Computed values

Formula & Method & Remark & Nearest surface N distance from adsorbate Ta [Å] & Shortest bond from adsorbate Ta to surface Ta [Å] & Nearest surface Ta distance from adsorbate C [Å] & Nearest surface N distance from adsorbate C [Å] & Nearest surface Ta distance from adsorbate O [Å] & Longest intra-adsorbate C-C bond length [Å] \\
\hline
Ta(NH3)Cp(CO)3 adsorbed on N-terminated ε-TaN(10-11) & rev-vdW-DF2 & some starts fell apart, so it may be short-lived & 2.11 & 2.82 & 2.10 & 1.43 & 2.10 & 1.59 \\